Calculated properties

Mo₂PtC [No. 164]
functional: r²SCAN
hyperbolic spectral bandwidth Δ(ħω): 0.00 eV
mean imaginary part of the interband dielectric function from 800 to 2500 nm: 41

Sc₂Mg₂AuHgZn₂ [No. 115]
functional: r²SCAN
hyperbolic spectral bandwidth Δ(ħω): 0.00 eV
mean imaginary part of the interband dielectric function from 800 to 2500 nm: 37

ThPt [Cmcm]
functional: r²SCAN
hyperbolic spectral bandwidth Δ(ħω): 0.00 eV
mean imaginary part of the interband dielectric function from 800 to 2500 nm: 31

Ca₃Ir₂Ga₄ [No. 12]
functional: r²SCAN
hyperbolic spectral bandwidth Δ(ħω): 0.00 eV
mean imaginary part of the interband dielectric function from 800 to 2500 nm: 35

NaYCu₂P₂ [No. 164]
functional: r²SCAN
hyperbolic spectral bandwidth Δ(ħω): 0.25 eV
mean imaginary part of the interband dielectric function from 800 to 2500 nm: 1.5

La₂ZrAu₃Al₄ [No. 115]
functional: r²SCAN
hyperbolic spectral bandwidth Δ(ħω): 0.00 eV
mean imaginary part of the interband dielectric function from 800 to 2500 nm: 37

SnBiAs₂ [No. 166]
functional: r²SCAN+rVV10
hyperbolic spectral bandwidth Δ(ħω): 0.00 eV
mean imaginary part of the interband dielectric function from 800 to 2500 nm: 73

Y₅Ga₂Sn₂ [No. 64]
functional: r²SCAN
hyperbolic spectral bandwidth Δ(ħω): 0.00 eV
mean imaginary part of the interband dielectric function from 800 to 2500 nm: 34